Simulation summary

With RPBE//rev-vdW-DF2, we obtain for Ir(C$_{2}$H$_{4}$)F$_{5}$ on Ir(111) (remark: the same calculation in rev-vdW-DF2 missed its lab check) a formation energy (against Ir(s), CH4(g), HF(g) and H2(g)) of 5.47 eV.
Calculations on the reaction O-H* + HfCpCl3 → O-HfCl3* + CpH (HfCpCl3 = trichloro(cyclopentadienyl)hafnium) on a-SiO$_{2}$ slab with 4.1 surface OH per nm² (1.45 nm² cell) with r2SCAN+rVV10 (remark: this method missed its lab check on barriers; one patch of a glass that a learned potential made; the reference surface relaxed to a lower form; the slab has a lower form) yield a transition-state energy (relative to the separated reactants) of -0.02 eV.
With r2SCAN-D4//ωB97X-D3(BJ), we obtain for the gas-phase dissociative electron attachment e⁻ + Te(SiMe3)Cl → TeCl + SiMe3⁻ (remark: not checked against measurements) a thermochemical threshold energy at 0 K of 2.03 eV.
With r2SCAN+rVV10, we obtain for a freestanding (011)-oriented HfO$_{2}$ thin film 8 cation layers thick, cut from the ferroelectric orthorhombic Pca2_1 phase (polar axis c, at +1.5% biaxial strain, with 1 × (OH⁻ added on the positive face and H⁺ added on the negative face) per 38 Å² cell) (remark: not checked against measurements; sensitive to the arrangement of H; the k-mesh can miss a band edge) an electron affinity (from the bulk band edge, polarization's positive face) of 2.61 eV and an electron affinity (from the bulk band edge, polarization's negative face) of 1.04 eV.
Calculations on a single Ru adatom on bare wurtzite ZnO(10-10) with r2SCAN+rVV10 (remark: this method missed its lab check on barriers; the adatom is metastable, as it's lower once it enters or rearranges the surface; it may sink or react before it hops; functionals disagree on its spin) yield a hopping diffusion barrier in the second easiest direction of 1.023 eV.
Calculations on one He atom in amorphous HfSiO$_{4}$ network (at one cell's lowest site, centred 2.76 Å from the nearest atom of the undisturbed glass, closest contact He to O 2.76 Å, at rest) with r2SCAN+rVV10 (remark: a learned potential made the glass) yield a harmonic wavenumber of the guest with the glass held still (highest mode) of 150 cm-1, a harmonic wavenumber of the guest with the glass held still (2nd highest mode) of 150 cm-1 and a harmonic wavenumber of the guest with the glass held still (3rd highest mode) of 70 cm-1.
Calculations on ordered Ga-for-Si substitution (1 per 16 Si sites) in Si (silicon) (space group Fd-3m) (neutral Si15Ga cell of symmetry F-43m, in shear on (111) along [11-2], other stresses relaxed) with PBEsol (remark: not checked against measurements; earlier instabilities weren't tested) yield an ideal shear strength (first peak of the true stress) of 6.13 GPa, an engineering shear strain at the peak stress of 28 % and a change in the ideal shear strength from the pure host's of -8.5 %.
Calculations on gaseous GeOI2 (name: diiodooxogermanium) with CCSD(T)//ωB97X-D3(BJ) (remark: not checked against measurements; probably a little low, as the bonds to iodine come out too short) yield a vertical electron affinity of 1.41 eV and an anion vertical detachment energy of 3.32 eV.
Calculations on Rh$_{5}$Ti$_{3}$ (space group Pbam) (r2SCAN structure, axes c < a < b) with r2SCAN+SOC yield a ballistic conductance per area (across the (001) plane) of 0.406 ×10¹⁵ S/m², a ballistic conductance per area (across the (100) plane) of 0.353 ×10¹⁵ S/m², a ballistic conductance per area (across the (010) plane) of 0.429 ×10¹⁵ S/m², a ballistic conductance per area (across the (110) plane) of 0.373 ×10¹⁵ S/m², a ballistic conductance per area (across the (101) plane) of 0.375 ×10¹⁵ S/m² and a ballistic conductance per area (across the (011) plane) of 0.404 ×10¹⁵ S/m².
Calculations on substitutional Br at the Ni site 5.0 Å below the Ni/Si-terminated NiSi(010) surface (axes b < a < c) with rev-vdW-DF2 (remark: metastable, as a structure with a displaced host atom lies lower) yield a height of Br above the clean surface's top atoms of -4.82 Å, a displacement of Br from the lattice site of 0.66 Å, a distance from Br to the nearest Ni of 2.30 Å, a distance from Br to the nearest Si of 2.50 Å, a Bader charge of Br of -0.57 e and a largest displacement of a host atom of 0.99 Å.
With HSE06 on r2SCAN+rVV10 geometries, we obtain for ferroelectric ZrO$_{2}$ (space group Pca2_1) doped with lanthanum at 12.5% of the cation sites in clusters of neighboring atoms and compensated by vacancies at 3.12% of the oxygen sites (stress-free, Zr28La4O62 cell, uniform polarization reversal through the tetragonal structure) (remark: not checked against measurements; the polar phase is strongly distorted; the tetragonal structure is distorted; the reversed state isn't stable) a barrier to reach the tetragonal phase of 9.2 meV per formula unit.
With r2SCAN+rVV10, we obtain for the reaction H* + H* → H2(g) (recombinative desorption) at the two atoms of one dimer (Ga-H and P-H) on otherwise clean GaP(001)-2×4 with mixed dimers (2.36 nm² cell) (remark: the surface rearranged as it relaxed) a Bader charge of the reacting Ga atom at the transition state of 0.50 e and a Bader charge of the reacting P atom at the transition state of -0.76 e.
Calculations on B replacing Mg in MgO (magnesium oxide) (charge -1, B relaxed off the site, no free-carrier scattering, 1e20 defects/cm³) with HSE06 (partly with r2SCAN force constants) + T-matrix and Boltzmann transport (remark: the same calculation in r2SCAN missed its lab check on dopants that give free carriers; the defect's scattering is probably a little low) yield a lattice thermal conductivity at 300 K (with only the defect's force-constant change) of 36.5 W/(m K).
Calculations on an O atom (bonded to 2 In, 1 Ga and 1 Zn; 3.82 Å from the defect) at an O vacancy (charge 0; the missing O was bonded to 3 In and 1 Ga; nearest metals In at 1.5 Å, In at 2.1 Å, In at 2.4 Å, Ga at 2.8 Å and In at 3.7 Å) in amorphous phase of InGaZnO$_{4}$ (270 K/ps quench) with r2SCAN (remark: not checked against measurements; a learned potential made the glass; with the core hole its sign may differ) yield an initial-state O 1s binding-energy shift (relative to its element's mean in the defect-free film) of -0.05 eV and an initial-state O 1s binding-energy shift (relative to the same atom without the defect) of 0.12 eV.
Calculations on the asymmetric 33.6° grain boundary (-2 -13 5)/(-3 -3 2) (Σ33) in bcc Mo with r2SCAN yield a radius of the largest interstitial hole, to the nearest nucleus of 2.09 Å.
Calculations on Ge replacing Ti in tetragonal barium titanate (with the pure elements as reservoirs) with r2SCAN with HSE06 band edges (remark: the perfect host is probably unstable at 0 K; not checked against measurements) yield a formation energy with Fermi level in mid gap of 5.29 eV and a most stable charge with Fermi level in mid gap of 0.00 e.